First-principles data

clean W(110), reaction [C8H17S]* + HfCl4 → Cl* + [C8H17S]HfCl3* at a full inhibitor layer of 1-octanethiol (bound by OctSH → C8H17S* + ½ H2; 6.1 per nm²), less one molecule per cell,, 1.48 nm² supercell, gas pressure 10 Pa by transition-state theory on optB88-vdW//r2SCAN+rVV10 (remark: not checked against measurements; from a constrained structure, not a true saddle; the product can fall back, so it assumes a further step that takes 1 s; the top may be a constrained point on the way into the layer; with estimated vibrations) → log10 of the net rate per site in s⁻¹ at 150 °C, ignoring competing reactions -16.7, log10 of the net rate per site in s⁻¹ at 250 °C, ignoring competing reactions -16.2, log10 of the net rate per site in s⁻¹ at 350 °C, ignoring competing reactions -15.8
clean (100) surface of TiN, reaction TiBr4 → TiBr3* + Br*, in-plane cell area 1.16 nm² by optB88-vdW//r2SCAN+rVV10 (remark: not checked against measurements) → reaction energy with the products still adsorbed, referenced to the separated reactants -3.08 eV